Calculated properties

Formula	System	Method	Remark	¹⁷O quadrupole coupling constant (C_Q) [MHz]	Asymmetry parameter η of the electric field gradient tensor
amorphous In-Ga-Zn-O (In:Ga:Zn = 2:1:2)	O atom (bonded to 3 In and 1 Zn; 2.86 Å from the defect) at interstitial H (charge -1; as H on metal; nearest metals Zn at 1.8 Å, In at 1.8 Å, Zn at 3.0 Å, Ga at 3.0 Å and In at 3.0 Å)	r2SCAN	such values missed their lab check; a learned potential made the glass; usually not the lowest form at this charge; includes a lasting rearrangement of the glass	1.10	0.38